First-principles data

[r2SCAN+rVV10] amorphous Sb37Ge23Te40 (remark: a learned potential made the glass): volumetric mass density = 5.802 g/cm³, E-modulus = 26.925 GPa, mean coordination number = 2.938, avg. bond length = 2.785 angstrom, energy of formation ΔE_f = 0.068 eV per atom